Calculated properties

Task: estimate the GGA-PBEsol result for orthorhombic MgCoF4 (#65).
Answer: average volume per atom 11 Å³/atom

Q: What does PET-OMat-S (machine-learned potential) give for Ba3Sn2O7 (I4/mmm)?
A: The average volume per atom is 16 Å³/atom.

Q: What does GGA-PBE give for beta-CoAl (+1% biaxial strain in the (001) plane)?
A: The average volume per atom is 12 Å³/atom.

Q: What does GGA-PBE give for trigonal TaNbC2 (#156)?
A: The average volume per atom is 11 Å³/atom.

Task: estimate the GGA-PBEsol result for TiW2NbC4 (Pmm2) (at 15 GPa).
Answer: average volume per atom 10 Å³/atom

Task: estimate the LDA result for rock-salt AlP (#225).
Answer: average volume per atom 16 Å³/atom

Task: estimate the GGA-PBEsol result for hexagonal Pt4GeSn (#187).
Answer: average volume per atom 16 Å³/atom

Q: What does GGA-PBEsol give for Ti3MoSi8 (C222) (+0.5% biaxial strain in the (001) plane)?
A: The average volume per atom is 14 Å³/atom.